BaLu₂Te₄ (space group Pnma) was studied in r2SCAN+rVV10, where its mean on-site interatomic force constant (IFC) for Ba equals 58 N/m, its mean on-site interatomic force constant (IFC) for Lu equals 101 N/m and its mean on-site interatomic force constant (IFC) for Te equals 85 N/m.
Within DFT-r2SCAN, ClO₄Sb₃ (space group P2/c) is found to have a mean on-site interatomic force constant (IFC) for Sb of 266 N/m, a mean on-site interatomic force constant (IFC) for O of 186 N/m and a mean on-site interatomic force constant (IFC) for Cl of 36 N/m.
12R-Ba₄O₁₂Ru₃Zr was studied in DFT-r2SCAN, where its mean on-site interatomic force constant (IFC) for Ba equals 78 N/m, its mean on-site interatomic force constant (IFC) for Zr equals 309 N/m, its mean on-site interatomic force constant (IFC) for Ru equals 534 N/m and its mean on-site interatomic force constant (IFC) for O equals 168 N/m.
Within r2SCAN+U, Mg₅NiO₆ (space group C2/m) is found to have a mean on-site interatomic force constant (IFC) for Mg of 192 N/m, a mean on-site interatomic force constant (IFC) for Ni of 206 N/m and a mean on-site interatomic force constant (IFC) for O of 199 N/m.
AgB₄FO₆ (space group C2) was studied in r2SCAN+rVV10, where its mean on-site interatomic force constant (IFC) for Ag equals 50 N/m, its mean on-site interatomic force constant (IFC) for B equals 640 N/m, its mean on-site interatomic force constant (IFC) for O equals 471 N/m and its mean on-site interatomic force constant (IFC) for F equals 204 N/m.
Within r2SCAN+rVV10, GeTe2F12 (space group Pnnm) is found to have a mean on-site interatomic force constant (IFC) for Ge of 581 N/m, a mean on-site interatomic force constant (IFC) for Te of 518 N/m and a mean on-site interatomic force constant (IFC) for F of 157 N/m.
Within DFT-r2SCAN, BeP₄Si₂Zn (space group I4̄) is found to have a mean on-site interatomic force constant (IFC) for Be of 131 N/m, a mean on-site interatomic force constant (IFC) for Zn of 135 N/m, a mean on-site interatomic force constant (IFC) for Si of 254 N/m and a mean on-site interatomic force constant (IFC) for P of 219 N/m.
Within r2SCAN+rVV10, AgAuK₂Te₂ (space group P6̄m2) is found to have a mean on-site interatomic force constant (IFC) for K of 29 N/m, a mean on-site interatomic force constant (IFC) for Ag of 60 N/m, a mean on-site interatomic force constant (IFC) for Au of 53 N/m and a mean on-site interatomic force constant (IFC) for Te of 90 N/m.
O₅PbSe₂ (space group P2₁/c) was studied in DFT-r2SCAN, where its mean on-site interatomic force constant (IFC) for Pb equals 78 N/m, its mean on-site interatomic force constant (IFC) for Se equals 516 N/m and its mean on-site interatomic force constant (IFC) for O equals 209 N/m.
Within DFT-r2SCAN, AsKO₃ (space group P2₁2₁2₁) is found to have a mean on-site interatomic force constant (IFC) for K of 33 N/m, a mean on-site interatomic force constant (IFC) for As of 769 N/m and a mean on-site interatomic force constant (IFC) for O of 267 N/m.
As₁₂CeRu₄ (space group Im3̄) was studied in DFT-r2SCAN, where its mean on-site interatomic force constant (IFC) for Ce equals 50 N/m, its mean on-site interatomic force constant (IFC) for Ru equals 272 N/m and its mean on-site interatomic force constant (IFC) for As equals 177 N/m.
Within DFT-r2SCAN, alpha′-Ga₂S₃ (space group Cc) is found to have a mean on-site interatomic force constant (IFC) for Ga of 183 N/m and a mean on-site interatomic force constant (IFC) for S of 154 N/m.
Within DFT-r2SCAN, Ag₂GeS₄Zn (space group Pmn2₁) is found to have a mean on-site interatomic force constant (IFC) for Ag of 48 N/m, a mean on-site interatomic force constant (IFC) for Zn of 98 N/m, a mean on-site interatomic force constant (IFC) for Ge of 244 N/m and a mean on-site interatomic force constant (IFC) for S of 143 N/m.
Within DFT-r2SCAN, BMgO₄Y (space group Pnma) is found to have a mean on-site interatomic force constant (IFC) for Y of 291 N/m, a mean on-site interatomic force constant (IFC) for Mg of 137 N/m, a mean on-site interatomic force constant (IFC) for B of 600 N/m and a mean on-site interatomic force constant (IFC) for O of 283 N/m.
CdMg₃S₄ (space group P4̄3m) was studied in DFT-r2SCAN, where its mean on-site interatomic force constant (IFC) for Mg equals 111 N/m, its mean on-site interatomic force constant (IFC) for Cd equals 100 N/m and its mean on-site interatomic force constant (IFC) for S equals 127 N/m.
Within DFT-r2SCAN, wolframite-type GaO₄Ta is found to have a mean on-site interatomic force constant (IFC) for Ga of 244 N/m, a mean on-site interatomic force constant (IFC) for Ta of 531 N/m and a mean on-site interatomic force constant (IFC) for O of 248 N/m.
Cl₃INV (space group P1̄) was studied in r2SCAN+U+rVV10, where its mean on-site interatomic force constant (IFC) for V equals 417 N/m, its mean on-site interatomic force constant (IFC) for N equals 338 N/m, its mean on-site interatomic force constant (IFC) for I equals 112 N/m and its mean on-site interatomic force constant (IFC) for Cl equals 93 N/m.
Within r2SCAN+U, CoCrMnO₄ (space group P4₁22) is found to have a mean on-site interatomic force constant (IFC) for Co of 454 N/m, a mean on-site interatomic force constant (IFC) for Mn of 185 N/m, a mean on-site interatomic force constant (IFC) for Cr of 365 N/m and a mean on-site interatomic force constant (IFC) for O of 242 N/m.
MgNa₂O₄Si (space group Pna2₁) was studied in DFT-r2SCAN, where its mean on-site interatomic force constant (IFC) for Na equals 64 N/m, its mean on-site interatomic force constant (IFC) for Mg equals 236 N/m, its mean on-site interatomic force constant (IFC) for Si equals 733 N/m and its mean on-site interatomic force constant (IFC) for O equals 283 N/m.
Within DFT-r2SCAN, CoMn2Ti2S8 (space group C2/m) is found to have a mean on-site interatomic force constant (IFC) for Co of 78 N/m, a mean on-site interatomic force constant (IFC) for Mn of 142 N/m, a mean on-site interatomic force constant (IFC) for Ti of 115 N/m and a mean on-site interatomic force constant (IFC) for S of 121 N/m.
Within r2SCAN+U, AsFeO₆Sr₂ (space group Fm3̄m) is found to have a mean on-site interatomic force constant (IFC) for Sr of 117 N/m, a mean on-site interatomic force constant (IFC) for Fe of 229 N/m, a mean on-site interatomic force constant (IFC) for As of 492 N/m and a mean on-site interatomic force constant (IFC) for O of 186 N/m.
Within DFT-r2SCAN, N₅Si₃Y (space group P2₁2₁2₁) is found to have a mean on-site interatomic force constant (IFC) for Y of 152 N/m, a mean on-site interatomic force constant (IFC) for Si of 592 N/m and a mean on-site interatomic force constant (IFC) for N of 407 N/m.
NiO₆TeTi (space group P3̄1c) was studied in r2SCAN+U, where its mean on-site interatomic force constant (IFC) for Ni equals 121 N/m, its mean on-site interatomic force constant (IFC) for Ti equals 350 N/m, its mean on-site interatomic force constant (IFC) for Te equals 732 N/m and its mean on-site interatomic force constant (IFC) for O equals 240 N/m.
Within DFT-r2SCAN, AlO₆ScY₂ (space group P2₁/c) is found to have a mean on-site interatomic force constant (IFC) for Y of 227 N/m, a mean on-site interatomic force constant (IFC) for Sc of 311 N/m, a mean on-site interatomic force constant (IFC) for Al of 289 N/m and a mean on-site interatomic force constant (IFC) for O of 200 N/m.